{"formula": "amorphous SiO2 with 4.1 OH per nm²", "case": "band of the N-C stretch of CH3 bonded to N (mixed with the C-C stretch of CH3 bonded to C; the 3rd highest in wavenumber of 3 such; 2 modes per cell) at the reacting site after the step O-H* + Hf(NEtMe)4 → O-Hf(NEtMe)3* + HNEtMe, 1.5 nm² cell", "xc": "r2SCAN+rVV10", "remark": "one small patch, and a learned potential made the glass; the product may have lower forms", "share of the named motion in the band [%]": 28}
{"formula": "Mo(110) with no preadsorbed species", "case": "band of the symmetric stretch of H bonded to Mo and Si (mixed with the antisymmetric stretch of H bonded to Mo and Si; 2 modes per cell) at the reacting site before the step SiH3* → SiH2* + H* (earlier: SiH4 dissociates at its bond to H), 1.1 nm² surface cell", "xc": "r2SCAN+rVV10", "share of the named motion in the band [%]": 67}